Computed values

When the (001) surface plane of ZnWO₄ (No. 14) (7.7 Å film) is calculated with HISS, the conduction band minimum below the vacuum level is 4.6 eV. When InAl₂GaP₃As (No. 6) is calculated with DFT-r2SCAN, the mh* (harmonic average over directions) is 0.331 m_e, the Voigt–Reuss–Hill shear modulus is 45.19 GPa, the Hill-averaged Young's modulus is 114.1 GPa, the mixing enthalpy with respect to Pm InGa₃P₃As and Pm InAl₃P₃As is -2.067 meV per atom, the Voigt-Reuss-Hill Poisson ratio ν_VRH is 0.263 and the hardness (Vickers, empirical estimate) is 6.824 GPa.